Computed values

According to ωB97M-V without VV10//ωB97X-D3(BJ), gaseous Hf(NHMe)(NMe2)3 (name: tris(dimethylamido)(methylamido)hafnium) (remark: not checked against measurements) has a static electronic polarizability (α_xx + α_yy + α_zz)/3 of 25.3 Å3.

According to HSE06 on r2SCAN geometries, an O atom (bonded to 2 In and 2 Zn; 2.48 Å from the defect) at interstitial H (charge +1; as a hydroxyl; nearest metals In at 2.5 Å, Ga at 2.5 Å, In at 2.6 Å, In at 2.7 Å and Zn at 2.8 Å) in non-crystalline In–Ga–Zn oxide with [In]:[Ga]:[Zn] = 3:1:2 (remark: such values missed their lab check; a learned potential made the glass) has a ¹⁷O C_Q of 1.69 MHz.

At the rev-vdW-DF2//r2SCAN+rVV10 level, the reaction HfH* + 3 F* → Hf vacancy + HfHF3(g) at a top Hf atom (originally bonded to 6 F; already out on the surface, 6.3 Å from its lattice site) on fluorinated monoclinic HfO2(-111), with 18.3 F per nm² (in a rebuilt form of the surface, 1.31 nm² cell) (remark: not checked against measurements; the surface has many rebuilt forms, and lower ones may exist; the surface is metastable, as it has a lower form) shows a desorption energy of the volatile etch product of 1.77 eV.

According to LAK on r2SCAN geometries, an O atom (bonded to 2 In and 1 Ga; 3.26 Å from the defect) at an O vacancy (charge 0; the missing O was bonded to 1 In, 1 Ga and 2 Zn; nearest metals In at 1.5 Å, Zn at 1.8 Å, Ga at 2.0 Å, Zn at 2.5 Å and Ga at 3.6 Å) in amorphous In-Ga-Zn oxide (In:Ga:Zn = 1:3:2) (remark: such values missed their lab check; a learned potential made the glass) has a ¹⁷O C_Q of 4.59 MHz.

According to HSE06 on r2SCAN geometries, 4H-SiC:Ti (P63mc, [Ti] = 3.0×10²¹ cm⁻³, 6.25% of Si sites) (periodic neutral impurity centers of 3m symmetry, pseudo-cubic site with a first shell of 4 C, pristine r2SCAN lattice vectors, non-SOC calculation) (remark: this method missed its lab check; another form is close in energy, and other methods may prefer it; other states lie between the host-like edges) has a calculated change in the gap between the host-like VBM and CBM on doping of 0.095 eV.

At the ωB97M-V/SMD//B3LYP-D4 with 12 explicit outer waters level, the conversion of aqueous [VO(H2O)5]²⁺ to [VO(NO3)(H2O)4]⁺ by uptake of NO3⁻ and loss of H2O (ligand, in any protonation state: nitrate) (remark: this method missed its lab check; the method's mean absolute error on like measurements is 2.5 log units; a structure keeps a stray imaginary mode) shows a log10 of the stability constant at 25 °C of 1.8 and a standard-state reaction Gibbs free energy (25 °C) of -10.3 kJ/mol.

According to r²SCAN, an O atom (bonded to 2 In, 1 Ga and 1 Zn; 3.18 Å from the defect) at an O vacancy holding two H (charge +2; as one H on metal and a hydroxyl; the missing O was bonded to 1 In and 2 Ga; nearest metals Ga at 1.9 Å, Ga at 2.2 Å, In at 2.8 Å, In at 3.4 Å and In at 3.5 Å) in non-crystalline In–Ga–Zn oxide with [In]:[Ga]:[Zn] = 3:1:1 (remark: not checked against measurements; a learned potential made the glass; without the cell's charged background, about 0.2 eV higher per unit of positive charge; with the core hole its sign may differ) has a ΔE_B(O 1s, initial state) with respect to the pristine-film O average of -0.27 eV and a ΔE_B(O 1s, initial state) with respect to the same site in the defect-free cell of 0.06 eV.

According to TASK, Si on C's site near the interface of nitrided SiO2 on the polar faces of 4H-SiC (3.8 Å into the 4H-SiC from interface 1, the Si face, (0001), of 4H-SiC against nitrided SiO2, at a site bonded to 4 Si) (remark: one site in one model; the same calculation in HSE06 missed its lab check) has a position of the +1/0 charge transition level relative to the valence-band maximum of 4H-SiC of 0.07 eV.

According to r²SCAN, regular As-As bond + 2 F, near the Al2O3/In0.5Ga0.5As(001) interface, As-terminated (in In0.5Ga0.5As, 1.2 Å from the lower As-terminated In0.5Ga0.5As(001)/Al2O3 interface (no. 2)) (remark: one site in one model; one charge is only metastable; the passivant doesn't stay bonded at the defect; includes a wider rearrangement of the stack; the same calculation in HSE06 missed its lab check) has an energy of the 0/-1 transition level relative to the valence-band edge of In0.5Ga0.5As of -0.21 eV.

At the HSE level, the (Sb_Si + Zn_Si) complex in diamond cubic Si (M_tot = 1 μ_B at q = 0, M_tot = 0 μ_B at q = -1) (remark: the carrier changes its orbital on the way; from an extrapolated curve; such barriers missed their lab check, and real ones can be far lower) shows a classical barrier for electron capture at charge state 0 (configuration-coordinate diagram) of 0.71 eV.

At the RPBE+D4 level, Co diffusion along the coincidence interface of Cu(111) with two sheets of 2H-MoS2 (commensurate 19:12 interface supercell, rotated 6.6°, MoS2 strained -0.2%/-0.2%) (remark: the same calculation in r2SCAN missed its lab check; an idealized interface) shows a migration energy of the substitutional cobalt–copper vacancy complex along [-101] of 1.30 eV, a migration energy of the substitutional cobalt–copper vacancy complex along [1-21] of 1.30 eV, a cobalt interstitial or interstitialcy migration barrier in the [-101] direction of 1.49 eV and a cobalt interstitial or interstitialcy migration barrier in the [1-21] direction of 1.49 eV.

At the rev-vdW-DF2 level, SiF2N(CH3)2* → SiFN(CH3)2* + F* on Co/Si-terminated CoSi2(110) shows a Si-F bond length in the transition state (breaking bond) of 2.08 Å, an absolute value of the transition-state imaginary frequency, frozen slab of 68 cm-1, a net charge on the adsorbate at the saddle point (Bader partitioning) of -0.40 e and a ZPE difference between transition state and initial state of -0.05 eV.

According to rev-vdW-DF2, the band of the Ga-O stretch of OH bonded to Ga (mixed with the antisymmetric Ga-O stretch of OH bonded to two Ga; the 3rd highest in wavenumber of 3 such; 2 modes per cell) on hydroxylated β-Ga2O3(010), with 5.8 terminal OH and 5.8 bridging OH per nm² (1.4 nm² cell) has an average interatomic distance in the bonds that stretch of 1.924 Å.

According to r²SCAN, an O atom (bonded to 4 Zn; 3.75 Å from the defect) at an O vacancy (charge 0; the missing O was bonded to 1 Ga and 2 Zn; nearest metals Zn at 1.6 Å, Zn at 1.6 Å, Ga at 2.4 Å, Zn at 2.7 Å and Zn at 2.8 Å) in a-GaZnO (Ga:Zn = 1:5) (remark: such values missed their lab check; a learned potential made the glass) has a ¹⁷O C_Q of 2.27 MHz and an EFG tensor asymmetry of 0.79.

According to r2SCAN-D4/SMD//B3LYP-D4, rupture of the Si–N linkage of Si(CH3)3-NHSiH3 (a molecular model of SiCN) on attack by HF together with HCl in water (3 additional explicit water molecules, 1 M preassociated etchant, direct pathway without adduct formation) (remark: this method missed its lab check) has a ΔG_RC relative to isolated reactants (T = 25 °C) of -12.8 kJ/mol, a G(TS) − G(separated reactants) for Si–F bond making, Si–N bond breaking and 2 H transfers at 25 °C of 25.9 kJ/mol and a G(product complex) − G(separated reactants) at 25 °C of -57.1 kJ/mol.

At the PBEsol (partly with r2SCAN force constants) + T-matrix and Boltzmann transport level, the point defect As_i in wurtzite BeO (defects of charge +3 at 1×10²⁰ cm⁻³, no scattering by free electrons or holes, mean over crystal directions) (remark: the same calculation in r2SCAN missed its lab check on dopants that give free carriers; the defect's scattering is probably a little low) shows a drop in κ_lat at T = 300 K of 74 % and an excess thermal resistivity at 300 K of 7.6 m K/kW.

According to HSE06 on r2SCAN geometries, a Ga atom (bonded to 4 O; 2.59 Å from the defect) at an O vacancy (charge +2; the missing O was bonded to 3 Ga; nearest metals Ga at 1.8 Å, Ga at 2.4 Å, Ga at 2.6 Å, Ga at 2.9 Å and Ga at 3.3 Å) in a-GaZnO (Ga:Zn = 5:1) (remark: such values missed their lab check; a learned potential made the glass; includes a lasting rearrangement of the glass) has a NQCC C_Q for Ga-71 of 35.1 MHz.

At the GGA-PBEsol level, the band of the wag of CH2 bonded to two C (one mode per cell) at the reacting site after the step O-H* + Si(nPr)Cl3 → O-Si(nPr)Cl2* + HCl on hydroxylated monoclinic HfO2(-111), with 2.3 terminal OH and 2.3 bridging OH per nm² (1.3 nm² cell) (remark: not checked against measurements; the product may have lower forms; rough, from few k-points) shows a total in-plane IR intensity per cell (both components added) of 0.8 km/mol.

At the r²SCAN level, the (C_B + C_N) complex in hexagonal BN (at the measured lattice, charge 0, C2v symmetry, atom: one of the defect's two C, with 1 C and 2 N as neighbours) shows an on-site force constant along the stiffest axis (all other atoms fixed) of 69.4 eV/Å², a middle eigenvalue of the on-site force-constant matrix with all other atoms held fixed of 52.8 eV/Å² and a smallest eigenvalue of the on-site force-constant matrix with all other atoms held fixed of 19.1 eV/Å².

At the HSE06 ΔSCF level, an N atom (bonded to 4 Si at 1.84 to 2.01 Å; 4.4 Å from the defect's centre; 5.3 Å into the amorphous Si3N4 from the other interface) at an N vacancy (charge +1; 6.2 Å into the amorphous Si3N4 from the interface) in a stack of SiO2 on Si3N4 (remark: atoms' shifts narrowly missed their lab check; one small model of the interface) shows an E_B − ⟨E_B⟩ for N 1s (average taken inside the amorphous Si3N4 without the defect) of 1.99 eV.

At the rev-vdW-DF2 level, an ordered monolayer of the alcohol C4H10O (R-OH → RO* + H*, R = butyl, H* on a surface anion) on clean MgO(100) (surface density 3.25 molecules per nm², 2 in each cell) (remark: this kind of calculation missed its lab check; protons moved, so the layer isn't quite the equation's product) shows a film thickness from the topmost atom of the uncoated substrate to the topmost atom of the monolayer, ignoring hydrogen of 4.3 Å.

At the TASK on r2SCAN geometries level, silicon-doped GaSb (F-43m) with a dopant concentration of 5.5×10²⁰ atoms/cm³ (3.12% of the antimony replaced) (periodically repeated neutral impurity, at the pure host's r2SCAN+rVV10 lattice constants, SOC not included) (remark: not checked against measurements) shows an E_VBM − E_F of the pure host at equal hole concentration with a homogeneous compensating background charge of 0.272 eV.

According to r²SCAN, Re on W's site next to a vacancy of Se in 2H-WSe2 (P63/mmc) (2H polytype, at the measured lattice, charge +1, atom: Se with 1 Re at 2.50 Å and 2 W at 2.52 to 2.53 Å, 2.5 Å from the defect) has a ground-state partial charge on selenium from Bader analysis of -0.42 e and a defect-induced change in the Bader charge on selenium of 0.12 e.

At the HSE level, O vacancy near the amorphous La2O3/amorphous HfO2 interface (within a-HfO2, 5.4 Å beyond interface 1, first shell of 3 Hf) (remark: one site in one model) shows a total spin magnetic moment (q = 0) of 0.00 μB and a d(Hf–Hf), shortest across the vacancy in the 0 charge state of 3.12 Å.